Compound	Space group	Case	Theory	Young's modulus E in the linear elastic regime [GPa]
AlMo$_3$	Pm-3n	Cr$_3$Si-type crystal, [110] tensile test, cell otherwise free to relax	r2SCAN	310